[PBE0-D3(BJ) on r2SCAN+rVV10 geometries] amorphous TiSi2O6, one CO molecule, at one cell's bottleneck, in a ring of 2 Ti, 4 Si and 6 O atoms, centred 1.91 Å from the nearest atom of the undisturbed glass, closest contact O to O 2.55 Å (remark: not checked against measurements; a learned potential made the glass; counted from a lower form of the glass): migration barrier from the lowest-energy site to the highest saddle point on the most favorable path through the glass = 1.26 eV